compound & case & theory & remark & result \\
\hline
α-cristobalite SiO2(101) with 4.9 single silanols per nm² & etch step (*O)2Si(OH)2 + HCOOH(g) → (*O)Si(OCHO)(OH)2 + *OH (HCOOH breaking the Si-O back bond; once the site has reacted with 1 H2O), 1.63 nm² cell & r2SCAN+rVV10 & - & change Δp in the outward component of the cell's electric dipole moment from the starting surface to the final state with products adsorbed 0.60 e Å \\
bromine-passivated Ge(100)-2×1 surface with one bromine atom on each dimer atom & etch step (*Ge)2(*GeBr)GeBr + Br2(g) → (*Ge)2GeBr2 + *GeBr2 (Br2 breaking the Ge-Ge dimer bond), computational cell spanning 1.28 nm² in the surface plane & r2SCAN+rVV10 & - & change Δp in the outward component of the cell's electric dipole moment from the starting surface to the final state with products adsorbed 0.02 e Å \\
chlorine-passivated Si(100)-2×1 surface with one chlorine atom on each dimer atom & etch step (*O)(*Si)(*SiCl)SiCl + Cl2(g) → (*O)(*Si)SiCl2 + *SiCl2 (Cl2 breaking the Si-Si dimer bond; O inserted in one of its back bonds), computational cell spanning 1.18 nm² in the surface plane & r2SCAN+rVV10 & - & change Δp in the outward component of the cell's electric dipole moment from the starting surface to the activated complex -0.11 e Å \\
β-Si3N4(0001) with surface group densities of 6.0 nm⁻² for NH2 and 6.0 nm⁻² for NH & etch step (*N)2(*NH)SiF + HF(g) → (*N)2SiF2···*NH2 (HF adding across the Si-N back bond (to *NH); biaxially strained by +2%), computational cell spanning 1.56 nm² in the surface plane & r2SCAN+rVV10 & - & change Δp in the outward component of the cell's electric dipole moment from the starting surface to the final state with products adsorbed -0.14 e Å \\
hydrogen-passivated Si0.5Ge0.5(100)-2×1 surface with a single H bonded to every dimer atom & etch step (*Ge)Si(OH)3 + H2O(g) → *GeH + Si(OH)4(g) (H2O breaking the last Si-Ge back bond; once the site has reacted with 2 H2O), Si center with bond distances of 1.63, 1.64 and 1.64 Å to O and 2.39 Å to Ge before reaction, 2.39 Å bond cleaved, 1.22 nm² simulation cell & r2SCAN+rVV10 & may include the relief of strain in an etched pit; one random arrangement of the alloy & change in perpendicular dipole moment per cell from the starting surface to the end of the step (positive towards the vacuum, any evolved gas removed) 0.05 e Å \\